Calculated properties

## Pb2Si2PoO8 (space group #12)
r2SCAN+rVV10 results
density: 7.75 g/cm³
cohesive energy: 5.22 eV/atom

## LiCl3 (space group #12)
r2SCAN+rVV10 results
density: 2.19 g/cm³
cohesive energy: 2.49 eV/atom

## CoSc7Cl12 (space group #148)
r2SCAN results
density: 2.84 g/cm³
energy above competing phases: -50 meV/atom
cohesive energy: 4.50 eV/atom

## Be3B (space group #63)
r2SCAN+rVV10 results
density: 2.00 g/cm³
cohesive energy: 4.49 eV/atom
states at Fermi level: 0.115 per eV per atom

## Zr3SiC2 (space group #194)
r2SCAN results
density: 5.93 g/cm³
energy above competing phases: 76 meV/atom
cohesive energy: 7.08 eV/atom
states at Fermi level: 0.28 per eV per atom

## sodium hexafluorobismuthate (space group #148)
r2SCAN results
density: 4.59 g/cm³
energy above competing phases: -79 meV/atom
cohesive energy: 3.42 eV/atom

## Mo4O11Br2 (space group #5)
r2SCAN+rVV10 results
density: 4.23 g/cm³
energy above competing phases: 21 meV/atom
cohesive energy: 5.31 eV/atom

## Ba4AuHgSb2 (space group #123)
r2SCAN+rVV10 results
density: 7.00 g/cm³
energy above competing phases: 56 meV/atom
cohesive energy: 3.41 eV/atom
states at Fermi level: 0.71 per eV per atom

## AgTmGe2S4 (space group #6)
r2SCAN+rVV10 results
density: 5.53 g/cm³
energy above competing phases: 61 meV/atom

## Ti3SnC (space group #221)
r2SCAN results
density: 6.02 g/cm³
cohesive energy: 5.63 eV/atom
states at Fermi level: 0.88 per eV per atom

## Ti3In (space group #221), nonmagnetic calculation
r2SCAN results
density: 5.98 g/cm³
cohesive energy: 4.26 eV/atom
states at Fermi level: 0.959 per eV per atom

## TcMnAs (space group #189)
r2SCAN results
density: 8.53 g/cm³
cohesive energy: 4.42 eV/atom
states at Fermi level: 0.52 per eV per atom

## SbOCl (space group C2/c)
r2SCAN+rVV10 results
density: 4.37 g/cm³
cohesive energy: 3.63 eV/atom
observed: SbOCl (P21/c): density = 4.31 g/cm³

## RbTlCl2 (space group #123)
r2SCAN+rVV10 results
density: 4.48 g/cm³
energy above competing phases: 19 meV/atom
cohesive energy: 3.18 eV/atom

## Rb2ZrOCl4 (space group #123)
r2SCAN+rVV10 results
density: 3.11 g/cm³
cohesive energy: 4.52 eV/atom

## arsenic pentachloride (space group #59)
rev-vdW-DF2 results
density: 2.50 g/cm³
energy above competing phases: 57 meV/atom

## ScMnCo3Si (space group P3m1)
r2SCAN results
density: 6.95 g/cm³
cohesive energy: 4.72 eV/atom
states at Fermi level: 0.397 per eV per atom

## Mg(N3)2 (space group P-3m1)
r2SCAN+rVV10 results
density: 2.00 g/cm³
energy above competing phases: 309 meV/atom
cohesive energy: 4.33 eV/atom

## K2Th2P3F (space group #160)
r2SCAN results
density: 4.77 g/cm³
cohesive energy: 4.78 eV/atom

## Li6NiCo2O6F3 (space group P-1)
r2SCAN+U results
density: 4.26 g/cm³
energy above competing phases: 4 meV/atom

## CaPt2O4 (space group #131)
r2SCAN results
density: 8.89 g/cm³
energy above competing phases: 118 meV/atom
cohesive energy: 4.87 eV/atom
states at Fermi level: 0.65 per eV per atom

## TaSeS (space group R3m)
r2SCAN results
density: 7.47 g/cm³
energy above competing phases: 13 meV/atom
cohesive energy: 5.54 eV/atom
states at Fermi level: 0.54 per eV per atom

## Cs11Lu5W12O49 (space group #160)
r2SCAN results
density: 5.68 g/cm³
energy above competing phases: 54 meV/atom
cohesive energy: 6.03 eV/atom

## cesium lead trifluoride (space group #99)
r2SCAN+rVV10 results
density: 6.03 g/cm³
cohesive energy: 4.04 eV/atom
observed: CsPbF3 (Pm-3m): density = 6 g/cm³